Calculated properties

| Formula | Case | Theory | Remark | ω(O-H), harmonic stretch [cm-1] | Length of the O–H bond [Å] | Bader charge on H [e] |
|---|---|---|---|---|---|---|
| hydrogen interstitial defect in amorphous In-Ga-Zn oxide of metal composition In:Ga:Zn = 1:1:2 | -1 charge state, OH with O bonded to Ga (2.07 Å) and In×2 (2.21/2.46 Å), d(H···O) = 1.91 Å to the next O | r²SCAN | a learned potential made the glass; this method's wavenumbers just missed their lab check | 3347 | 0.986 | 0.61 |